* CuAuGa2Te4 in I-4: HSE06 hybrid DFT computed least direct gap 0.92 eV, computed band gap with spin-orbit coupling 0.66 eV, computed least direct gap with spin-orbit coupling 0.66 eV
* AcAu2In2 in I4/mmm: r2SCAN meta-GGA width of hyperbolic range 0.00 eV, mean interband ε2 from 800 to 2500 nm 28
* Rb2LiGaAs2 in Ibam: r2SCAN+rVV10 hydrostatic bulk modulus 25.8 GPa
* ZnSn2F6 in P2_1/c: r2SCAN meta-GGA electrons per atom (filled shells, Zn 3d) 10, band centre from the valence band top (filled shells, Zn 3d) -4.00 eV, electrons per atom (filled shells, Sn 5s) 1.7, band centre from the valence band top (filled shells, Sn 5s) -2.76 eV, electrons per atom (filled shells, Sn 5p) 0.8, band centre from the valence band top (filled shells, Sn 5p) -2.81 eV